First-principles data

Within r2SCAN, the (011) face of Dy3Cu4Sn4 in Immm, no. 71 (remark: on (011), C next to Dy, H to Dy and Sn) is found to have a barrier to splitting adsorbed CH4 in r2SCAN of 1.51 eV, a barrier to splitting gaseous CH4 in r2SCAN of 1.198 eV, an energy of CH4's fragments side by side in r2SCAN of 0.89 eV and a transition-state energy for splitting CH4 in r2SCAN of 1.20 eV.
GeSi2Se6 in C2/c was studied in r2SCAN+rVV10, where its bulk modulus equals 27 GPa.